A (111̄) slab of Pb₂HfReO₆ (C2/m, #12) was studied in DFT-r2SCAN, where its E_surf equals 0.96 J m⁻².
Li₁₀Fe₆V(PO₄)₈ (P1, #1) was studied in r2SCAN+U, where its mean atomic volume equals 10.3 Å3/atom.
Within DFT-r2SCAN, MnFeCoSi (F-43m) is found to have a ρ of 7.63 g/cm^3, an energy above the lowest-energy combination of other phases of 71 meV per atom, a cohesive energy of 4.63 eV/atom and a density of states at the Fermi level of 0.30 per eV per atom.
Within DFT-r2SCAN, SrSnO (P4/mmm) is found to have a mean atomic volume of 22.2 Å3/atom.